{"formula": "diamond cubic elemental silicon", "sg": "Fd3̄m", "case": "substitutional In paired with substitutional Se, charge 0, spin 1/2, about C3v symmetry, nucleus: Se with 3 Si at 2.48 Å and 1 In at 2.74 Å, part of the defect, 2.48 Å from the atom with the most spin", "xc": "DD-PBE0 on HSE06 geometries", "remark": "probably depends on the cell's size; the isotropic part lacks core polarization", "isotropic ⁷⁷Se hyperfine coupling constant [MHz]": 1221, "uniaxial hyperfine parameter (A∥ − A_iso)/2 of selenium-77 [MHz]": 11.7}